Calculated properties

the reaction Mo(CH2CHCH2)4* + O* → Mo(CH2CHCH2)3* + CH2CH(CH2)O* on Mo(110) precovered with 9.1 O per nm², 1.75 nm² cell by rev-vdW-DF2 (remark: this method missed its lab check on clean surfaces' barriers; the barrier may be far too high, as the path may not begin at the reactant's lowest pose; the path's real top is probably higher; only an estimate, as no saddle converged; it binds differently on the clean surface; the clean surface's cell may differ in width; the clean surface's value is doubtful) -> ΔΔE_TS (covered − clean, each vs. gas phase) 2.19 eV
amorphous TiO2, reaction Ti-O + CH3OH → Ti-OCH3 + H-O of one molecule with one Ti-O bond, at one 1.95 Å bond picked as typical, with the attacked Ti bonded to 6 O, and the leaving O to 3 Ti at angles of 107° and 135° to the bond by r²SCAN on r²SCAN+rVV10 geometries (remark: not checked against measurements; a learned potential made the glass; other bonds change too; the search is unsure in glasses with a metal) -> insertion energy of the intact molecule from the gas phase to a site beside the bond in the empty glass 3.31 eV
a-InGaZnO (In:Ga:Zn = 5:1:6), O atom (bonded to 3 In and 1 Ga; 3.06 Å from the defect) at an O vacancy with one H 2.1 Å away (charge -1; as H on metal; the missing O was bonded to 2 In and 2 Zn; the metals nearest to the vacant site are In at 1.4 Å, Zn at 2.2 Å, Zn at 2.6 Å, Zn at 2.7 Å and In at 2.7 Å) by r2SCAN (remark: such values missed their lab check; a learned potential made the glass; the structure isn't a minimum in HSE06; it may ionize in a larger cell; metals trap two of the electrons, and in HSE06 such forms are almost never as stable as charge +1) -> oxygen-17 quadrupolar coupling C_Q 2.12 MHz, EFG tensor asymmetry 0.67
gaseous V(SiMe3)Cl3, name: trichloro(trimethylsilyl)vanadium by G0W0@ωB97X-D3(BJ)//ωB97X-D3(BJ) (remark: not checked against measurements) -> binding energy of the occupied level numbered 13 from the HOMO, degenerate sets counted once 14.2 eV, binding energy of the occupied level numbered 14 from the HOMO, degenerate sets counted once 14.8 eV, binding energy of the occupied level numbered 15 from the HOMO, degenerate sets counted once 15.0 eV, binding energy of the occupied level numbered 16 from the HOMO, degenerate sets counted once 16.0 eV, binding energy of the occupied level numbered 17 from the HOMO, degenerate sets counted once 22.4 eV, binding energy of the occupied level numbered 18 from the HOMO, degenerate sets counted once 23.3 eV
TiN(111), with a full layer of NH in the places of the next N, one impact of a neutral 25 eV Ar atom, incident along the normal, on a line that passes 1.44 Å from H 1.0 Å above the top and 1.54 Å from H 1.0 Å above the top, slab at 0 K, at the moment of the greatest force on the projectile by PBEsol on r²SCAN geometries (remark: not checked against measurements; one trajectory, not a mean) -> E$_{pot}$ relative to the resting slab plus the isolated projectile 15.71 eV
OH/H-terminated Si(100)-(2×1) (one of each per dimer, all OH on the same side of the dimer row), band of the bend of OH bonded to Si (mixed with the Si-O stretch of OH bonded to Si; 3 modes per cell) at the reacting site before the step O-H* + HfCl4 → O-HfCl3* + HCl, 1.2 nm² cell by r²SCAN+rVV10 -> participation of the named motion in the band 70 %
one Al atom on a free-standing pristine ZrS$_{2}$ monolayer with the octahedral 1T structure by RPBE on r²SCAN+rVV10 geometries (remark: not checked against measurements; may not be converged) -> permeation barrier across the sheet, referenced to the lowest-energy site 2.62 eV
amorphous Ga2O3, O atom (bonded to 3 Ga at 1.89 to 1.95 Å), defect-free, quenched sample 8 by r2SCAN (remark: such values missed their lab check; a learned potential made the glass) -> oxygen-17 quadrupolar coupling C_Q 5.85 MHz, EFG tensor asymmetry 0.47
reaction Rh(C2H4)2(acac)* → Rh(C2H4)2* + acac* on Rh(111) precovered with 23.5 B per nm², 1.57 nm² cell, acac: acetylacetonate by optB88-vdW//rev-vdW-DF2 (remark: the same calculation in rev-vdW-DF2 missed its lab check on clean surfaces' barriers; the layer has a lower arrangement that the search missed; the surface itself rearranges; the search may have missed a lower arrangement of the layer; DFT didn't follow the whole path) -> transition-state energy referenced to the vapour-phase reactant -1.73 eV, ΔΔE_TS (covered − clean, each vs. gas phase) 0.30 eV
4H-carborundum, fluorine–vacancy defect pair (F$_\text{i}$–V$_\text{Si}$), on the hexagonal site of Si, net spin 0 μB at charge +1 and 1 μB at charge 0 by HSE06 (remark: the same atoms are lower as another defect; the spin is unsure; such values missed their lab check) -> 0 K emission peak width (FWHM) for capture of a CBM electron by the +1 charge state 0.37 eV
V_O in a-In-Ga-Zn-O (In:Ga:Zn = 4:1:1) by DD-PBE0 (remark: a learned potential made the glass; not checked against measurements) -> sample-to-sample standard deviation of the long-range migration barrier out of the deepest site, charge state +2 0.18 eV
Ru (elemental ruthenium) [P6$_{3}$/mmc], brittle cleavage along a (0001) sheet of Au solutes occupying Ru lattice sites, 3.95 Au per nm² or 1 per 4 primitive cells of the plane, neutral cell, cut between atomic planes 2.13 Å apart by PBEsol on rescaled r²SCAN geometries (remark: the same calculation in r2SCAN missed its lab check) -> change in relaxed cleavage energy per gold atom (energy of segregation from the crystal to the cleaved surface, negative means embrittlement) -1.69 eV, relative change in relaxed W$_{sep}$ vs. the pure crystal -17.6 %